{"formula": "Si(100)-(2×1) with the dangling bond of every dimer atom saturated by one H", "case": "surface Si atom (bonded to 3 Si, and to Si of the adsorbate; 0.1 Å above the adsorbate-free surface's top heavy atom) beside the adsorbed product of the step Si-H* + SiH(NMe2)3 → Si-SiH(NMe2)2* + HNMe2, surface coverage 0.85 nm⁻²", "xc": "PBEsol ΔSCF on r²SCAN+rVV10 geometries", "remark": "its lab check passed, but had no case like this; the product may have lower forms", "core-level Si 2p3/2 binding energy (from the vacuum level of the adsorbate-free surface, calibrated to one measured line) [eV]": 103.96, "core-level Si 2p3/2 binding-energy shift (relative to the substrate's own line) [eV]": -0.03}
{"formula": "amorphous SiO2 with 4.1 Si-CH3 groups/nm²", "case": "surface Si atom (bonded to 2 O and C; 1.8 Å below the adsorbate-free surface's top heavy atom) beside reacted atomic H (turned into CH4 (with CH3 from the slab, with no bond to the surface)), surface coverage 0.69 nm⁻²", "xc": "r²SCAN ΔSCF on r²SCAN+rVV10 geometries", "remark": "its lab check passed, but had no case like this; one small patch, and a learned potential made the glass; other products may be lower", "core-level Si 2p3/2 binding energy (from the vacuum level of the adsorbate-free surface, calibrated to one measured line) [eV]": 106.88, "core-level Si 2p3/2 binding-energy shift (relative to the substrate's own line) [eV]": -1.21, "initial-state part of the Si 2p3/2 shift (relative to the substrate's own line) [eV]": -0.92, "final-state (screening) part of the Si 2p3/2 shift (relative to the substrate's own line) [eV]": -0.29}